Simulation summary

Crystal	Space group	Case	Theory	Remark	Result	experiment
KCu4S3	P4/mmm	-	r²SCAN	-	relative excess of the density of states just below the Fermi level over that just above 42.1 %; electronic density of states N(E) just above or just below EF, whichever is smaller 0.31 per eV per atom	-
Cs2WS4	Pnma	-	r2SCAN+rVV10	-	rigidity modulus 9 GPa; Young's modulus 24 GPa	-
AgGaSnSe4	I-4	-	r²SCAN	-	calculated density 5.28 g/cm3; energy relative to competing phases 2 meV/atom; E_coh 3.22 eV per atom	AgGaSnSe4 (tetragonal): density = 5.419 g/cm³ (calculated from X-ray cell)
ordered Ge0.5Si0.5O2	I-4, #82	-	HSE	-	theoretical smallest direct gap 6.87 eV	-
ThCN	C2/m, #12	(201) surface plane	r²SCAN	-	γ_surf 0.9 J/m^2	-
NaRhS2O8	C2/m, #12	-	r2SCAN+rVV10	-	magnetic moment 0.0 Bohr magnetons per atom	-
Pt12Si5	I4/m, #87	(321) surface plane	r²SCAN	perhaps lowered by a distortion	γ_surf 1.4 J/m^2	-
Mn3Ta	Fm-3m, #225	double counting: fixed, bands: pbesol, kelvin: 600	PBEsol+DMFT at 600 K with a fixed double counting, paramagnetic	-	DMFT gap in the paramagnetic phase 0.0 eV; maximum persistent local magnetic moment along one axis in the paramagnetic state (DMFT) 3.30 μB; maximum instantaneous local moment along a single axis (DMFT) 3.54 μB	-